Simulation summary

Task: estimate the r²SCAN+D3(BJ) result for C7H10O5 (P1) (at 4 GPa).
Answer: lattice constant a 4.743 Å, b lattice parameter 5.233 Å, c-axis length 6.614 Å, mass per unit volume 1.876 g/cc, average nearest-neighbor distance ⟨dNN⟩ 1.114 Å and d_min(C–first shell) 1.082 Å

Task: estimate the EAM (force field) result for orthorhombic MgPt2 (No. 62) (remark: without LO-TO splitting).
Answer: top zone-centre optical mode 441 1/cm